Crystal, Symmetry, Case, Theory, Work function φ [eV]
(100)-oriented MgCu2-type Fe₂Zr surface, -, "outermost layer Zr, subsurface 2 Fe", r²SCAN, 3.26
(100)-oriented ScSr₂GeSe₅ surface, Cmc2₁, "outermost layer a half-occupied layer of ScSr2GeSe5, subsurface ScSr2GeSe5", r2SCAN+rVV10, 4.45